DFT results

## sodium cuprate(III) (C2/m, monoclinic)
HSE06 results
calculated energy gap between occupied and unoccupied states: 2.464 eV

## InMo$_3$Se$_3$ (P6$_3$/m, hexagonal), Bi-for-In substitution, 1 out of 4
GFN1-xTB (tight binding) results
calculated energy gap between occupied and unoccupied states: 0.000 eV

## kesterite-type copper zinc silicon selenide, Sb-for-Si substitution, 1 out of 4
PBEsol+D3 results
calculated energy gap between occupied and unoccupied states: 0.000 eV

## AlGa$_5$N$_3$P$_3$ (P3m1, trigonal), O-for-N substitution (next to 4 Ga), 1 out of 12
WC results
calculated energy gap between occupied and unoccupied states: 0.000 eV

## H$_4$CoO$_2$Cl$_2$ (C2/m, monoclinic)
PBEsol results
calculated energy gap between occupied and unoccupied states: 0.199 eV

## Ge3Si7 (Cm), neutral F interstitial, 30-atom cell
PBE results
calculated energy gap between occupied and unoccupied states: 0.000 eV

## SnSiGe2 (P1), neutral Sn vacancy (site 3 of 3), 24-atom cell
PBE results
calculated energy gap between occupied and unoccupied states: 0.000 eV

## SnSi$_7$ (Pmm2, orthorhombic), neutral Si-site vacancy (site 3 of 5), supercell of 32 atoms
GFN1-xTB (tight binding) results
calculated energy gap between occupied and unoccupied states: 0.000 eV

## Si2GeSn (P-4m2), neutral Li interstitial, 32-atom cell
PBEsol results
calculated energy gap between occupied and unoccupied states: 0.000 eV

## Zn$_3$MgS$_4$ (Pmm2, orthorhombic), P-for-S substitution (next to 2 Mg and 2 Zn), 25% P-doped, under +3% (001) epitaxial strain
PBEsol+U results
calculated energy gap between occupied and unoccupied states: 0.000 eV

## ZnHg$_4$Te$_5$ (Cm, monoclinic), neutral Te-site vacancy (site 3 of 5), supercell of 30 atoms
LDA results
calculated energy gap between occupied and unoccupied states: 0.000 eV

## Ge$_9$Si$_{25}$P$_2$ (Cm, monoclinic), intermediate pair
GFN1-xTB (tight binding) results
calculated energy gap between occupied and unoccupied states: 0.000 eV